polar o-phase (Pca21) HfO₂ (100) film with 2 layers of metal ions and vacuum on both sides, polar axis [001], F-substituted surfaces, 2 O per 25 Å² on each face exchanged for 2 F apiece
functional: r2SCAN+rVV10
remark: not checked against measurements; rough, as the bare film leaves this phase
reaction energy relative to the bare film per O replaced by 2 F, consuming HF and releasing H₂O (negative if favorable): -2.230 eV

a free-standing (011) film of 8 cation layers cut from polar orthorhombic (Pca21) Hf0.5Zr0.5O2, polar axis c, Hf and Zr in alternate planes, with 1 × (3 O replaced by 2 N) on each face per 37 Å² cell
functional: r2SCAN on r2SCAN+rVV10 geometries
remark: not checked against measurements; includes the effect of the field from its faces' net charge; rough, as the bare film leaves this phase
net energy cost per swap of 3 O in the bare film for 2 N, supplied by NH₃ with loss of H₂O (negative if downhill): 5.009 eV

a free-standing (011) film of 8 cation layers cut from polar orthorhombic (Pca21) ZrO2, polar axis c, with 3 × (O added as a peroxide) on each face per 38 Å² cell
functional: r2SCAN+rVV10
remark: not checked against measurements; includes the effect of the field from its faces' net charge; rough, as the bare film leaves this phase
adsorption energy per O atom as peroxide, relative to the bare film and O₂ (negative if favorable): 0.643 eV